Simulation summary

We ran transition-state theory on rev-vdW-DF2//r2SCAN+rVV10 on the reaction Hf(MeCp)2Me(OMe) → Hf(MeCp)2(OMe)* + Me* (Hf(MeCp)2Me(OMe) = methoxo(methyl)bis(methylcyclopentadienyl)hafnium) on amorphous WO3 with 4.1 OH/nm² (model of the native oxide on W) (supercell area 1.46 nm², p_gas = 10 Pa) (remark: this method missed its lab check on sticking probabilities; a lower path may exist; one patch of a glass that a learned potential made; with estimated vibrations) and found that its common logarithm of the net per-site reaction rate in s⁻¹ at 150 °C, competition from other reactions ignored is -7.6, its common logarithm of the net per-site reaction rate in s⁻¹ at 250 °C, competition from other reactions ignored is -7.0, its common logarithm of the net per-site reaction rate in s⁻¹ at 350 °C, competition from other reactions ignored is -6.5 and its common logarithm of the net per-site reaction rate in s⁻¹ at 450 °C, competition from other reactions ignored is -6.5.

When the reaction O-H* + Ru(EtCp)(NC4H4) → O-Ru(EtCp)* + pyrrole (Ru(EtCp)(NC4H4) = (ethylcyclopentadienyl)(pyrrolyl)ruthenium) at a full inhibitor layer of bis(dimethylamino)dimethylsilane (bound by SiMe2(NMe2)2 + H* → SiC4H12N* + C2H7N; 2.1 per nm²), less one molecule per cell, on a-SiO2 with a surface OH coverage of 4.1 per nm² (supercell area 1.45 nm², p_gas = 10 Pa) is calculated with transition-state theory on HSE06-D3(BJ)//r2SCAN+rVV10 (remark: not checked against measurements; no saddle was found; one patch of a glass that a learned potential made; the products lie above the transition state; the reference layer relaxed to a lower form; the slab has a lower form; with estimated vibrations), the common logarithm of the net per-site reaction rate in s⁻¹ at 150 °C, competition from other reactions ignored is -9.1, the common logarithm of the net per-site reaction rate in s⁻¹ at 250 °C, competition from other reactions ignored is -6.6 and the common logarithm of the net per-site reaction rate in s⁻¹ at 350 °C, competition from other reactions ignored is -5.0.